SrPa2B2O8 (R-3m, rhombohedral) by r2SCAN+rVV10, with PBEsol+U's ε∞ → highest optical phonon frequency for q → 0 including the nonanalytic term 1013 cm-1